First-principles data

Within r2SCAN, Hf7NbRh2Zn2 [Cm] (close pair) is found to have a shortest Nb–Nb distance of 2.887 angstrom.
C27Nb2Si25 [Imm2] (close pair) was studied in r2SCAN, where its shortest Nb–Nb distance equals 2.978 angstrom.
Within r2SCAN, C9Mo16Nb2 [C2/m] (close pair) is found to have a shortest Nb–Nb distance of 2.934 angstrom.
Ir4NbSn7 [Amm2] (middle pair) was studied in r2SCAN, where its shortest Nb–Nb distance equals 4.440 angstrom.
NbSe8Zn7 [P-4m2] (far pair) was studied in PBEsol, where its shortest Nb–Nb distance equals 5.667 angstrom.